Computed values

crystal; symmetry; system; method; remark; substitution energy [eV]
CuIn5; I4/mcm; Pt substituting for Cu, 1 in 4; r2SCAN; doubtful; -1.68
stannite Cu2HgSnSe4; -; Nb at the Sn position (NbSn), 1 in every 4 substituted; MACE-MPA-0 (machine-learned potential); -; -0.18
niobium pentoxide; P-1; Al at the Nb position (AlNb), 1 in every 8 substituted; SevenNet-0 (machine-learned potential); -; 3.49
La3CSb; Pm-3m; Y at the La position (YLa), 1 in every 24 substituted; r2SCAN; -; 0.01